DFT results

We ran HSE06 hybrid DFT on CsGaAlTaO6 in I41/a and found that its theoretical VBM–CBM gap is 5.2 eV.
We ran DFT (PBEsol) on Lu5Zr2TiN8 in C2/m and found that its formation energy per atom is -1.9 eV/atom.
When hafnium monoboride in R-3m is calculated with r2SCAN meta-GGA, the average volume per atom is 13 A^3/atom.
We ran r2SCAN+rVV10 on PbBi2O4 (0001) in R-3m and found that its surface energy σ is 0.2 J/m2.
We ran r2SCAN+rVV10 on Mg2Sn2As3P in C2 and found that its phonon thermal conductivity κ_ph in the direction where it is highest, from the Boltzmann equation with r2SCAN at room temperature is 13.24 W/m·K.
When TiW18O38 in P3 is calculated with r2SCAN meta-GGA, the formation energy per atom is -2.1 eV/atom.
When V2SiAs in P-6m2 is calculated with r2SCAN, from the Fermi surface, the ⟨ω_p⟩ is 2.13 eV.
We ran r2SCAN+rVV10 on Li2In4AlAs3Se4 (10-1) in C2 and found that its surface energy σ is 0.8 J/m2.
We ran r2SCAN+U on NiV(PO4)2 in P21/m and found that its maximum atomic magnetic moment μ_max is 1.71 μ_B, its magnetization is 0.00 T and its ferromagnetic stabilization energy relative to the lowest competing magnetic order is -6 meV per magnetic atom.
When Co5Pt2 in C2/m is calculated with r2SCAN, with independent particles, the extinction coefficient k of the film at 193 nm is 1.76, the optical constant n of the film at a wavelength of 193 nm is 1.20 and the thickness for OD 3 at 193 nm is 63 nm.
When ZrNiGe in Pnma is calculated with r2SCAN meta-GGA, the formation energy per atom is -0.8 eV/atom.
When ordered CuBTe0.5Se1.5 in P21 is calculated with HSE06 hybrid DFT, the formation energy per atom is -0.2 eV/atom.
When Cu2HgGeTeS3 in Cm is calculated with r2SCAN+rVV10, the bulk modulus is 71 GPa.
When ScHf2N3 in P-3m1 is calculated with r2SCAN meta-GGA, the electrical resistivity due to phonon scattering at room temperature in the direction of highest conductivity, calculated with r²SCAN is 13.64 uOhm cm, the ρ_max/ρ_min over crystal directions in r2SCAN is 1.19, the Ziman resistivity ρ_e-ph at T = 77 K (r²SCAN) is 1.50 uOhm cm, the r2SCAN relative temperature coefficient of the electron-phonon resistivity, d(ln ρ)/dT, at room temperature is 0.436 % per K, the τ_Drude (300 K, r2SCAN) is 6.7 fs and the r2SCAN plasma frequency is 7.11 eV.
We ran r2SCAN with the gap of HSE06, with independent particles on ZrNb3O6 in R-3 and found that its extinction coefficient k of the film at 365 nm is 1.12 and its optical constant n of the film at a wavelength of 365 nm is 3.57.
When Cs2SnTe3 in P-1 (temperature: 300) is calculated with Boltzmann equation in PET-MAD, on a structure that the potential relaxed and DFT didn't, the average lattice thermal conductivity at room temperature from the Boltzmann transport equation with a machine-learned potential is 0.26 W/m·K, the κ_L along the highest-κ_L direction (BTE, MLIP, 300 K) is 0.33 W/m·K, the LTC in the most thermally resistive direction at room temperature from the phonon Boltzmann equation with MLIP force constants is 0.14 W/m·K, the ratio of maximum to minimum directional lattice thermal conductivity at room temperature from the Boltzmann transport equation with a machine learning interatomic potential is 2.28, the average isotopically pure lattice thermal conductivity at room temperature (BTE, machine-learning potential) is 0.26 W/m·K and the average fractional linewidth Γ/ω at room temperature from the phonon BTE with an ML potential is 7.43 %.
We ran HSE06 hybrid DFT on Sr9Mg4AgBi9 in Pmc21 and found that its theoretical E_g^dir is 0.61 eV.
When VRu3 (211) in Pm-3m is calculated with DFT (PBEsol), the surface energy σ is 3.0 J/m2.
When the (221) surface of L12 ZrIr3 in Pm-3m is calculated with r2SCAN+rVV10, the surface energy σ is 3.2 J/m2.
When Mn5Fe2H13 in P-31c is calculated with r2SCAN meta-GGA, the ρ is 4.47 g/cm3, the energy relative to the most stable decomposition products is 29 meV/atom, the atomisation energy per atom is 2.87 eV/atom and the density of states at the Fermi level is 0.21 per eV per atom.
When PbGe2O6 (10-11) in P321 is calculated with r2SCAN meta-GGA, the surface energy σ is 1.2 J/m2.
When Be3Te5 in P42/nnm is calculated with r2SCAN+rVV10, the bulk modulus is 33 GPa.
When the (01-18) surface of Ti2W3Re2Os in R-3m is calculated with r2SCAN meta-GGA, the surface energy σ is 3.3 J/m2.
We ran HSE06 hybrid DFT on K2NiF4-type rubidium tetrachlorocadmate and found that its theoretical VBM–CBM gap is 4.6 eV.